1. InGaZnO<sub>4</sub> (amorphous, low density, 5.53 g/cm³), O atom (bonded to 1 In and 2 Ga; 2.72 Å from the defect) at interstitial H (charge +1; as a hydroxyl; nearest metals In at 2.7 Å, In at 2.7 Å, Ga at 2.9 Å, In at 3.6 Å and Ga at 4.0 Å): HSE06 on r2SCAN geometries (remark: such values missed their lab check; a learned potential made the glass) NQCC C_Q for ¹⁷O -5.20 MHz
2. SiO<sub>2</sub> (amorphous, 4.1 surface F per nm²), C atom (bonded to H, N and C; one of 2 alike) of intact adsorbed pyridine, 0.69 nm⁻² coverage: HSE06 ΔSCF on r2SCAN+rVV10 geometries (remark: not checked against measurements; one small patch, and a learned potential made the glass; the surface is metastable, as it has a lower form) core-level C 1s binding-energy shift (relative to C bonded to H, N and C in gaseous pyridine) 0.92 eV